First-principles data

In2GeTe (space group #122) by r²SCAN with spin-orbit coupling -> E_inv (r2SCAN, negative for inverted bands) 0.17 eV